[r2SCAN] orthorhombic TaRuCoCu (Pmmm, #47): net magnetization = 0.24 Bohr magnetons per atom
[r2SCAN] NpNi2 (R-3m), +1.5% uniaxial strain along [0001], other dimensions held: net magnetization = 0.00 Bohr magnetons per atom; vs experiment: unstrained NpNi2 (cubic Laves phase (MgCu2 type), Fd-3m): saturation moment per atom = 0.333 μB (magnetization)
[r2SCAN] hexagonal RuCo3 (P-6m2, #187): net magnetization = 1.29 Bohr magnetons per atom
[HLE17] monoclinic NaFeCr2O8 (C2/m, #12): net magnetization = 0.42 Bohr magnetons per atom
[mBEEF] rhombohedral CaRuPb2O6 (R-3, #148): net magnetization = 0.20 Bohr magnetons per atom
[LDA+SOC] hexagonal Zr2FeIn3 (P6_3/mmc, #194) (remark: not the ground state): net magnetization = 0.22 Bohr magnetons per atom
[LDA] Mn3P4 (Immm): net magnetization = 0.54 Bohr magnetons per atom
[PBEsol] tetragonal BeMn3Te4 (P-4m2, #115), [110] axis strained uniaxially by +2.25%: net magnetization = 0.00 Bohr magnetons per atom
[r2SCAN] GdH3 (P63/mmc): net magnetization = 1.75 Bohr magnetons per atom
[r2SCAN] tetragonal CoPt6Al (P4/mmm, #123): net magnetization = 0.00 Bohr magnetons per atom
[r2SCAN] triclinic Co4FePtNi12 (P-1, #2), [100] axis strained uniaxially by -1%: net magnetization = 1.08 Bohr magnetons per atom
[PBEsol] tetragonal Pt2Ni2CoRu3 (I4mm, #107): net magnetization = 0.10 Bohr magnetons per atom
[HSE06] LaRu2FeO6 (R3), +1.2% biaxial strain in the (0001) plane: net magnetization = 0.70 Bohr magnetons per atom
[PBEsol] orthorhombic MnPtBi2O8 (Cmmm, #65): net magnetization = 0.24 Bohr magnetons per atom
[r2SCAN] tetragonal Cs2RbFeF6 (I4/m, #87): net magnetization = 0.50 Bohr magnetons per atom
[r2SCAN] orthorhombic TiCo2 (Cmmm, #65) (remark: doubtful): net magnetization = 0.36 Bohr magnetons per atom